DFT results

Ho2SiO4Se (Pbcm) by r²SCAN => average self-force constant of Ho 186 N/m, average self-force constant of Si 729 N/m, average self-force constant of O 285 N/m, average self-force constant of Se 108 N/m
VNbCa$_2$O$_6$ (P$\bar{1}$, No. 2) by HSE06 => ion-clamped dielectric constant 4.82, n 2.20, birefringence Δn 0.040, reflectance in the transparent region below the gap 0.140, electronic polarisability 15.7 Å³ per formula unit
MnO$_2$ (I4/m, No. 87), at 600 kelvin by r2SCAN+U => lattice contribution to the thermal conductivity along a within one grain of size 100 nm 7.5 W m⁻¹ K⁻¹, b-axis lattice thermal conductivity of a single 100 nm grain 7.5 W m⁻¹ K⁻¹, intragrain lattice thermal conductivity along c for a grain size of 100 nm 30 W m⁻¹ K⁻¹
C10H6CuN4NiS4 (P42/mmc) by r2SCAN+U+rVV10 and HSE06 => low-frequency dielectric constant 4.2
TaSr$_2$O$_3$N (Cmcm, No. 63), negative charge carriers (e⁻) by HSE06 + SOC => peak thermoelectric power factor per relaxation time at 300 K 9.6 ×10¹⁰ W/(m K² s), peak thermoelectric power factor per relaxation time at 600 K 18 ×10¹⁰ W/(m K² s), peak thermoelectric power factor per relaxation time at 900 K 27 ×10¹⁰ W/(m K² s)
InCuLa$_2$S$_5$ (Pnma, No. 62) by r²SCAN => average La vibrational frequency ω$_{av}$ 110 cm⁻¹, average Cu vibrational frequency ω$_{av}$ 109 cm⁻¹, average In vibrational frequency ω$_{av}$ 113 cm⁻¹, average S vibrational frequency ω$_{av}$ 228 cm⁻¹
InS (P6$_3$/mmc, No. 194), at 300 kelvin by r2SCAN+rVV10 => κ$_{lat}$ 11 W m⁻¹ K⁻¹, lattice thermal conductivity κ$_{pure}$ of isotopically pure material 11 W m⁻¹ K⁻¹, lattice contribution to the thermal conductivity with 100 nm grains 5.7 W m⁻¹ K⁻¹, lattice thermal diffusivity 7.7 mm²/s, C$_V$ per unit volume 1.45 MJ/(m³ K), mode-heat-capacity-weighted average anharmonic linewidth as a percentage of frequency 0.67
PbFCl-type PrOCl (P4/nmm) by r²SCAN => phonon frequency ω of the mode with the highest Raman intensity 471 cm⁻¹, area % of the strongest Raman peak 34, differential Raman cross section per unit volume of the strongest line 140 ×10⁻⁹ per cm per sr, summed Raman efficiency ΣS_i (all peaks) 400 ×10⁻⁹ per cm per sr, average ion-clamped dielectric constant 4.06
K2NiF4-type MgRb$_2$F$_4$ by r²SCAN => mass-specific isochoric heat capacity at 298 K 0.575 J/g·K
CoPtO2 (R-3m), at 300 K by r2SCAN+U => size of cubic forces relative to harmonic forces in per cent for classical thermal motion 11, Γ$_{4ph}$ as a percentage of Γ$_{total}$ for heat-carrying phonons 9, wave-like tunneling share of κ$_L$ in percent 0.00
orpiment (As$_2$S$_3$), at 300 kelvin by r2SCAN+rVV10 => lattice thermal conductivity κ$_L$ in the a direction 3.0 W m⁻¹ K⁻¹, κ$_L$ along b 0.96 W m⁻¹ K⁻¹, c-axis lattice thermal conductivity 6.0 W m⁻¹ K⁻¹ [expt.: As2S3 (amorphous): thermal conductivity 0.16 W/(m K) (283 K); As2S3 (amorphous, glass): thermal conductivity 0.17 W/(m K)]
SrB$_2$S$_4$ (Cccm, No. 66) by r²SCAN => phonon contribution to the Helmholtz free energy (T = 50 K) 64 meV/atom, phonon contribution to the Helmholtz free energy (T = 100 K) 62 meV/atom, phonon contribution to the Helmholtz free energy (T = 200 K) 51 meV/atom, phonon contribution to the Helmholtz free energy (T = 298 K) 32 meV/atom, phonon contribution to the Helmholtz free energy (T = 600 K) -61 meV/atom, phonon contribution to the Helmholtz free energy (T = 1000 K) -240 meV/atom
NaErPO$_4$F (C2/m, No. 12) by r²SCAN => rms atomic displacement of sodium per Cartesian direction at 298 K 0.144 Å, rms atomic displacement of erbium per Cartesian direction at 298 K 0.063 Å, rms atomic displacement of phosphorus per Cartesian direction at 298 K 0.063 Å, rms atomic displacement of oxygen per Cartesian direction at 298 K 0.094 Å, rms atomic displacement of fluorine per Cartesian direction at 298 K 0.099 Å
AuCdCsS$_2$ (Cmme, No. 67), holes by HSE06 + SOC => (S²σ/τ)_max at T = 300 K subject to abs(S) ≥ 100 μV/K 11 ×10¹⁰ W/(m K² s)
Nb$_2$Mn$_4$O$_9$ (P$\bar{3}$c1, No. 165) by r2SCAN+U => ΔE$_f$ -2.53 eV/atom
Pt5ZnP (P4/mmm) by r²SCAN => root mean square atomic displacement (Pt, ∥ c, 298 K) 0.073 Å, rms vibrational amplitude of platinum in a direction perpendicular to c at 298 K 0.074 Å, root mean square atomic displacement (Zn, ∥ c, 298 K) 0.093 Å, rms vibrational amplitude of zinc in a direction perpendicular to c at 298 K 0.093 Å, root mean square atomic displacement (P, ∥ c, 298 K) 0.070 Å, rms vibrational amplitude of phosphorus in a direction perpendicular to c at 298 K 0.070 Å
CrSr$_2$BaO$_5$ (I4/mcm, No. 140), at 300 kelvin by r2SCAN+U => ω at 50% κ$_{ph}$ accumulation (100 nm grains) 72 cm⁻¹, ω at 90% κ$_{ph}$ accumulation (100 nm grains) 329 cm⁻¹
olivine-type Mn$_2$SiS$_4$ (Pnma, No. 62), at 300 kelvin by r²SCAN => 50% quantile of the κ$_L$-weighted phonon frequency distribution 42 cm⁻¹, 90% quantile of the κ$_L$-weighted phonon frequency distribution 117 cm⁻¹
Lu$_3$Se$_4$O$_{12}$F (P6$_3$, No. 173) by r²SCAN => rms atomic displacement of lutetium per Cartesian direction at 298 K 0.086 Å, rms atomic displacement of selenium per Cartesian direction at 298 K 0.089 Å, rms atomic displacement of oxygen per Cartesian direction at 298 K 0.113 Å, rms atomic displacement of fluorine per Cartesian direction at 298 K 0.101 Å
Cu$_3$Sr$_2$O$_4$Cl$_2$ (I4/mmm, No. 139) by r²SCAN => arithmetic mean of the phonon frequencies 249 cm⁻¹, equivalent Debye temperature for the first phonon frequency moment 478 K, largest gap in the phonon spectrum 0 cm⁻¹, zero-point energy (ZPE) 46.3 meV/atom, mass-specific isochoric heat capacity at 298 K 0.472 J/g·K
VTaAg$_6$S$_8$ (P$\bar{4}$m2, No. 115) by r2SCAN+rVV10 => root mean square atomic displacement (Ag, ∥ c, 298 K) 0.194 Å, rms vibrational amplitude of silver in a direction perpendicular to c at 298 K 0.194 Å, root mean square atomic displacement (Ta, ∥ c, 298 K) 0.111 Å, rms vibrational amplitude of tantalum in a direction perpendicular to c at 298 K 0.114 Å, root mean square atomic displacement (V, ∥ c, 298 K) 0.114 Å, rms vibrational amplitude of vanadium in a direction perpendicular to c at 298 K 0.113 Å
Sr$_3$GeS$_4$ (Pmn2$_1$, No. 31) by r²SCAN (remark: signs depend on the cell's orientation) => second-order non-linear optical coefficient d33 13.8 pm/V, second-order non-linear optical coefficient d31 5.67 pm/V, second-order non-linear optical coefficient d32 -0.50 pm/V
SrCuTeF (P4/nmm), electrons by r2SCAN + SOC => Seebeck coefficient S at T = 900 K and doping concentration 1e+18 cm⁻³ -540 μV/K, Seebeck coefficient S at T = 900 K and doping concentration 1e+19 cm⁻³ -345 μV/K, Seebeck coefficient S at T = 900 K and doping concentration 1e+20 cm⁻³ -170 μV/K, Seebeck coefficient S at T = 900 K and doping concentration 1e+21 cm⁻³ -98 μV/K
Ta$_2$O$_5$ (Cm, No. 8) by r²SCAN (remark: signs depend on the cell's orientation) => e$_{31}$ -0.42 C m⁻², e$_{32}$ 1.02 C m⁻², e$_{33}$ -1.30 C m⁻², e$_{35}$ 0.33 C m⁻²